Calculated properties

r²SCAN gives a Rh substitutional on Hf (Rh_Hf) in ZrHfO4 (Pc) (spin-polarized, total moment 0 μB at charge state -1 and 1 μB at charge state -2) (remark: this method missed its lab check) a transition level ε(2−/−) measured from the VBM of 2.88 eV and a transition level ε(2−/−) measured down from the CBM of 1.58 eV.
RPBE//r²SCAN+rVV10 gives the etch step (*O)3SiF + Cl2(g) → (*O)2SiClF + *OCl (Cl2 breaking the Si-O back bond) on amorphous SiO2 with a surface OH density of 4.1 nm⁻² (reacting Si: initial d(Si-F) = 1.59 Å, d(Si-O) = 1.60, 1.63, 1.63 Å, 1.63 Å bond broken, 1.45 nm² supercell) (remark: r2SCAN+rVV10 missed its lab check on barriers; a lower path may exist; a spin crossing wasn't calculated; its electronic state is in doubt; one patch of a glass that a learned potential made; one site of one small amorphous model; the reference surface relaxed to a lower form; the surface is metastable, as it has a lower form) an E_a (from the adsorbed state) of 3.15 eV, a ΔE‡ measured from the separated reactants of 3.19 eV, a backward activation energy E_a,b of 2.18 eV and an effective barrier (largest energy rise from an earlier to a later state along the pathway) of 3.19 eV.
B3LYP-D4/C-PCM gives the TS1 structure for attack of H2SO4 on In(OH)2(H2O)-PH2 (a molecular model of InP) leading to In–P cleavage in water (3 further explicit waters, etchant at 1 mol/L, its parts already together, a path on which the metal first binds the new group; at this point: H transfer) a d(In–P) for the bond to the leaving group of 2.543 angstrom and an abs(ν_imag) of 1088 cm⁻¹.
RPBE gives interfacial diffusion of Mg along the Ti-terminated Al(111)–TiN(111) coincidence boundary (13:12 supercell match, relative rotation 16.1°, with the strain (-1.7% and -1.7%) applied to TiN) (remark: the same calculation in r2SCAN missed its lab check; an idealized interface) a segregation energy relative to the most stable site in bulk Al (negative = favourable) of -0.15 eV.
HSE predicts that Pd on Sn's site in Zn2SnO4 (P4122) has a shortest Pd–O bond length, q = +2 of 1.98 angstrom, a Pd dopant offset from the lattice site at q = +2 of 0.15 angstrom, a shortest Pd–O bond length, q = +1 of 1.96 angstrom, a Pd dopant offset from the lattice site at q = +1 of 0.07 angstrom, a shortest Pd–O bond length, q = 0 of 1.98 angstrom and a Pd dopant offset from the lattice site at q = 0 of 0.06 angstrom.
r²SCAN predicts that Lomer edge dislocation with an Ar interstitial in Si (Fd-3m) (Burgers vector 1/2⟨110⟩, line along ⟨110⟩, glide plane (001), core structure: 5/7 ring, one defect per 15.4 Å of line) (remark: this method missed its lab check; the crystal between the cell's cores is strongly sheared) has a defect–dislocation binding energy for q = 0, positive for attraction of 3.90 eV.
r²SCAN predicts that the Cu-Y pair (Cu_i–Y_Hf) in monoclinic HfO2 (P2_1/c) (net charge -2 e) (remark: such values missed their lab check) has a ΔE_B(O 1s) w.r.t. perfect bulk (initial-state approx., 1 atom, 3.5 Å from defect center) of -0.68 eV, a ΔE_B(O 1s) w.r.t. perfect bulk (initial-state approx., 1 atom, 3.6 Å from defect center) of -0.50 eV, a ΔE_B(O 1s) w.r.t. perfect bulk (initial-state approx., 1 atom, 3.7 Å from defect center) of -0.36 eV, a ΔE_B(O 1s) w.r.t. perfect bulk (initial-state approx., 1 atom, 4.2 Å from defect center) of -0.26 eV and a ΔE_B(O 1s) w.r.t. perfect bulk (initial-state approx., 1 atom, 4.6 Å from defect center) of -0.61 eV.
PBEsol ΔSCF on HSE06 geometries gives an O atom (bonded to 1 H at 0.96 Å, 1 In at 2.23 Å and 2 Hf at 2.42 to 2.43 Å; bonded to the added H; 0.6 Å into the amorphous InGaZnO4 from the interface) at interstitial H (charge +1; 1.0 Å into the amorphous InGaZnO4 from the interface) in a stack of amorphous HfO2 on amorphous InGaZnO4 (remark: atoms' shifts narrowly missed their lab check; one small model of the interface) a core-level shift (CLS) of O 1s from its mean binding energy inside the pristine (defect-free) amorphous InGaZnO4 of 0.84 eV, an O 1s core-level shift in the initial-state approximation, relative to the average for atoms inside the amorphous InGaZnO4 in the absence of the defect of 0.23 eV and a core-hole screening part of the oxygen 1s XPS peak shift from the mean position inside the defect-free amorphous InGaZnO4 layer of 0.61 eV.
r²SCAN+rVV10 gives an F atom (bonded to W, and to Al of the surface; one of 2 alike) of intact adsorbed WF6 on clean a-Al2O3 slab (θ = 0.90 nm⁻²) (remark: one small patch, and a learned potential made the glass; partly dissociated, with a bond stretched by over 18%; at best metastable, as a reacted form is lower) an internuclear distance of the fluorine-tungsten bond of 2.19 angstrom, a F–Al bond length to the surface of 1.75 angstrom and a vertical offset Δz from the highest non-H atom of the pre-adsorption surface of 1.6 angstrom.
rev-vdW-DF2 predicts that atomic O adsorbed on Mo(321) precovered with 9.0 CO per nm² (1.11 nm² cell) (remark: this method missed its lab check on clean surfaces; the layer rearranges into a higher form than its reference, and a lower one may exist; the layer has a lower arrangement that the search missed; the search may have missed a lower arrangement of the layer) has a formation energy w.r.t. H2O(g) + H2(g) of -1.42 eV.
r²SCAN+rVV10 gives single Re atom on freestanding 1H-WSe2 monolayer with two adjacent Se column vacancies (four Se atoms missing) (remark: this method missed its lab check) a penetration transition-state energy vs. free atom of -5.10 eV, a transition-state energy for passing through the sheet, relative to bulk Re of 2.86 eV and an E_TS for penetration vs. adatom on the pristine sheet of -4.28 eV.
harmonic transition-state theory on optB88-vdW//rev-vdW-DF2 predicts that Cl–H bond cleavage in adsorbed HCl, leaving Cl* and H*, on RuAl(110) with mixed Al/Ru termination (remark: the same calculation in rev-vdW-DF2 missed its lab check on barriers; the saddle is mainly another motion than the bond's breaking) has a log10 of the rate constant of the forward reaction in s⁻¹ at 200 °C of 12.9, a log10 of the rate constant of the forward reaction in s⁻¹ at 300 °C of 12.9, a log10 of the rate constant of the forward reaction in s⁻¹ at 400 °C of 12.9, a lg(k_rev/s⁻¹) at 300 °C, site-normalised, unit coverages of -0.2 and a reactive sticking coefficient at 300 °C (log10) of 0.0.
B3LYP-D4/C-PCM predicts that the second intermediate in the aqueous cleavage of the Si-O bond of Si(OH)2-O in the ring Si(OH)2O(SiH2O)3 (a cluster model of SiO2) by HF2⁻ with NH4⁺ (3 further explicit waters, etchant at 1 mol/L, its parts already together, associative path; at this point: adduct) has a d(Si–O) for the bond to the leaving group of 2.006 angstrom, a new Si–F bond length of 1.678 angstrom and an angle θ between the newly formed bond and the bond to the leaving group (LG) of 176 °.
DD-RSH-CAM gives a Hf substitutional on Ga (Hf_Ga) in AlGa7As8 (F-43m) (ordered alloy, 24g Wyckoff site, 4-fold As coordination, average bond length 2.46 Å) (remark: this method missed its lab check) an upper limit of the stable charge-state range of 1 e and a minimum stable charge q_min of 0.00 e.
r²SCAN gives N on As's site next to a vacancy of Ga in zinc-blende GaAs (F-43m) (charge -3, C3v symmetry, local vibrational mode: the 2nd highest of 2) an isotopic shift in harmonic frequency on replacing the defect's ¹⁴N with ¹⁵N of -3.7 cm⁻¹.
ωB97M-V//r²SCAN+rVV10 predicts that the ligand transfer F* + HI → I* + HF, which hands I to a top Sc atom (originally bonded to 5 F) on fivefold site on the (100) surface of ScF3 (surface unit cell of 1.62 nm²) (remark: r2SCAN+rVV10 missed its lab check on barriers; a barrierless path may exist; a higher saddle may lie on the way; the saddle covers only a later part of the step; the saddle may be that of another motion) has a reaction barrier with respect to the path's starting point of 0.54 eV and an energy of the TS referenced to the separated reactants of -0.24 eV.
LAK on r²SCAN geometries predicts that an O atom (bonded to 2 In and 1 Ga at 1.82 to 2.17 Å) in a-InGaZnO (In:Ga:Zn = 3:2:1) (quenched, defect-free, sample ID 4) (remark: such values missed their lab check; a learned potential made the glass) has a ¹⁷O quadrupole coupling C_Q (eQV_zz/h) of 2.95 MHz.
r²SCAN+rVV10//rev-vdW-DF2 predicts that SiI3N(CH3)2 on a C54 TiSi2(131) surface terminated by both Si and Ti atoms (indexed with a < b < c) (remark: the same calculation in rev-vdW-DF2 missed its lab check; an adsorbed state has a lower form, perhaps behind a barrier; some starts fell apart, so it may be short-lived) has an adsorbate binding energy (negative = attractive) of -1.77 eV and a ΔE_form against gas-phase CH4, NH3, SiH4, HI and H2 of -2.30 eV.
a mean-field microkinetic model on rev-vdW-DF2 (worse than guessing on published processes) predicts that thermal ALD of MoSi2 on Si-terminated tetragonal MoSi2(112) from Mo((CH3)3CN)2(N(CH3)2)2, then SiH3Cl (doses: 10 Pa for 2 s then 100 Pa for 10 s, with 5 s purges) (remark: this model missed its lab check; growth from the precursor alone may be false; the model has no sink for the precursor's carbon, so any that stays limits growth; saturation is unsure, as dense layers rebuild the surface; no growth of MoSi2, with solid Si3N4 favoured; that may be false, as this functional puts deposition too far uphill) has a net Mo deposition per ALD cycle at 300 °C of 0.00 atoms/nm², a net Si deposition per ALD cycle at 300 °C of 0.00 atoms/nm² and a net Si deposition per ALD cycle at 400 °C of 0.011 atoms/nm².
ωB97M-V/C-PCM//B3LYP-D4 gives the aqueous hydrolysis of the Si–N bond in the silicon nitride cluster model SiF3–N(SiH3)2, assisted by acetic acid (associative pathway, 3 additional explicit waters, etchant concentration 1 mol/L) (remark: this method missed its lab check) a Gibbs free energy of the reactant complex relative to the separated reactants at 25 °C of 32.2 kJ/mol, a free energy of the Si–O bond-forming transition state TS1 relative to the isolated reactants at 25 °C of 43.5 kJ/mol, a ΔG(INT1, adduct) at 25 °C relative to separated reactants of 13.9 kJ/mol, a Gibbs free energy change from the separated reactants to the second intermediate, an adduct, at 25 °C of 22.0 kJ/mol, a ΔG(separated reactants → H-transfer TS3) at 25 °C of 34.3 kJ/mol and a Gibbs free energy of the third intermediate (adduct) relative to the separated reactants at 25 °C of 18.6 kJ/mol.
RPBE gives the Mo monomer on Al(111) with a quarter of the first-layer atoms replaced by Si (remark: not checked against measurements; the adatom is metastable, as it's lower once it enters or rearranges the surface; the added element's arrangement is assumed) a lowest hopping diffusion barrier of 1.485 eV and an E_a (exchange mechanism, adatom with surface atom) of 0.099 eV.
r²SCAN predicts that the 13 O atoms (those within 4 Å of the defect) at an O vacancy holding one H (charge -1; as H on metal; the missing O was bonded to 2 Ga and 1 Zn; nearest metals Ga at 1.7 Å, Zn at 2.0 Å, Ga at 2.5 Å, Zn at 3.0 Å and Ga at 3.1 Å) in amorphous Ga-Zn mixed oxide with a molar Ga-to-Zn ratio of 2:1 (remark: not checked against measurements; a learned potential made the glass; metals trap two of the electrons; without the cell's charged background, about 0.2 eV higher per unit of positive charge) has a mean initial-state ΔE_B(O 1s) relative to the same atoms with no defect of -0.12 eV.
HSE predicts that a V_N–2H complex near the Si3N4/Si(001) interface (z = 0.3 Å into amorphous Si3N4, with z = 0 at interface 1) (remark: one site in one model; one charge is only metastable; the glass itself may hold the carrier; the passivant doesn't stay bonded at the defect; a nearby site is lower; a lower state of another sort isn't counted; includes a wider rearrangement of the stack; this method missed its lab check) has a Fermi energy relative to the Si VBM at which charge states +1 and 0 are equally stable of 1.96 eV.
LDA on r²SCAN+rVV10 geometries gives a short-circuited Ru(0001)/ZrO2(111)/Ru(0001) capacitor with a polar Pca2_1 film (6 cation planes thick, hcp Ru strained to fit the film, abrupt single-domain model, polarization counted from cubic fluorite, with 1/2 N added for each outermost cation at its top interface) (remark: not checked against measurements; such voltages were far off in lab checks, mostly with the wrong sign) a built-in voltage V_bi (top minus bottom electron barrier, D = 0) of 0.16 V.